HISS run on NaSe (space group #194), (11-20) surface, d_slab = 11.6 Å finished: calculated energy band gap = 1.89 eV